Computed values

At the r²SCAN level, CoNi2B(010) surface (space group #62) shows a surface energy per unit area of 2.63 J/m².
According to r²SCAN, CuAl2-type Ta2Ni(110) surface has an adsorption energy of the undissociated H2 molecule with the r²SCAN meta-GGA of -0.27 eV.